Computed values

r²SCAN + defect scattering theory run on cubic nickel monoaluminide [No. 221], off-center substitutional N at the Ni site (remark: not checked against measurements) finished: Δρ0/c in the dilute limit = 13.4 μΩ cm per at.%
ωB97M-V//ωB97X-D3(BJ) run on the gas-phase dissociation TaCl4(OAc)⁺ → TaCl4⁺ + OAc (remark: not checked against measurements) finished: reaction energy for dissociation at 0 K = 1.58 eV
ωB97M-V/SMD//B3LYP-D4 run on Si-H cleavage reaction between F⁻(aq) and the Si(GeH3)F2-H cluster model of SiGe, 3 extra explicit H2O, [etchant] = 1 M, associative pathway (remark: this method missed its lab check) finished: gas-phase electronic contribution to the activation free energy at 25 °C = 138.2 kJ/mol, continuum solvation correction ΔΔG_solv to the free-energy barrier at 25 °C = -54.3 kJ/mol, zero-point vibrational energy (ZPVE) contribution to the Gibbs energy of activation at 25 °C = -10.6 kJ/mol, finite-temperature enthalpy correction to the Gibbs free energy barrier (without ZPVE) at 25 °C = -6.9 kJ/mol, −TΔS‡ at 25 °C = 14.6 kJ/mol
transition-state theory on optB88-vdW//r²SCAN+rVV10 run on clean tungsten (110) surface, reaction [CH2O]* + Mo(cht)(CO)3 → [CH2O]Mo(cht)(CO)2* + CO (Mo(cht)(CO)3 = tricarbonyl(cycloheptatriene)molybdenum) at a full inhibitor layer of trimethoxy(propyl)silane (bound by Si(nPr)(OMe)3 → SiC5H13O2* + CH2O* + ½ H2; 2.0 per nm²), 10 Pa gas pressure, 1.48 nm² cell (remark: not checked against measurements; from a constrained structure, not a true saddle; the constraint may raise the top; the separated products may be too high; with estimated vibrations) finished: log10 of the net turnover frequency in s⁻¹ at 150 °C, neglecting competing reactions = -17.3, log10 of the net turnover frequency in s⁻¹ at 250 °C, neglecting competing reactions = -14.9, log10 of the net turnover frequency in s⁻¹ at 350 °C, neglecting competing reactions = -13.2
CCSD(T)//ωB97X-D3(BJ) run on the gas-phase dissociative electron attachment e⁻ + PbF → Pb + F⁻ (remark: not checked against measurements; an atom's spin-orbit lowering may be too small) finished: 0 K thermochemical limit for the reaction = 0.77 eV
r²SCAN + Landauer transport run on Σ65 (970)[001] symmetric tilt grain boundary in bcc Ta (remark: this method missed its lab check) finished: RA = 0.503 fΩ m², mean electron reflection probability = 46.5 %, Landauer G/A = 0.9231 ×10¹⁵ S/m²
detailed balance with unit sticking on r²SCAN+rVV10//rev-vdW-DF2 run on Ru(acac)2(CO)2 adsorbed on Ru(10-15), acac: acetylacetonate (remark: the same calculation in rev-vdW-DF2 missed its lab check on binding energies; some starts fell apart, so it may be short-lived) finished: log10(kd/s⁻¹) for desorption at 200 °C = -23.9, log10(kd/s⁻¹) for desorption at 300 °C = -16.0, log10(kd/s⁻¹) for desorption at 400 °C = -10.5
rev-vdW-DF2//r²SCAN+rVV10 run on O2(ads) on β-Si3N4(0001), surface termination 6.0 NH2/nm² + 6.0 NH/nm², molecular adsorption, coverage 0.67 nm⁻² (remark: not checked against measurements) finished: adsorption energy E_ads (negative = exothermic) = -0.10 eV